Ni substituting for Sc at the Σ5 (210)[001] symmetric tilt grain boundary in L12 Al3Sc, one solute atom per 1.12 nm²; r²SCAN (remark: not checked against measurements; the solute relaxes over 1 Å off that site); impurity segregation energy at the most favourable site with respect to a substitutional lattice site in bulk Al<sub>3</sub>Sc (negative = exothermic): -1.21 eV